First-principles data

When the cadmium mercury selenide Cd₅HgSe₆ [Cm, monoclinic] (+2.4% uniaxial strain along [100], other dimensions held) is calculated with GGA-PBEsol, the ΔE vs. the undeformed cell is 3.292 meV/atom and the uniaxial tensile stress (negative in compression) is 1.743 GPa. When the zirconium tungsten nitride ZrW₄N₅ [I4/m, tetragonal] (on the lattice of ZrTi4N5) is calculated with GGA-PBE, the theoretical bandgap energy is 0.00 eV.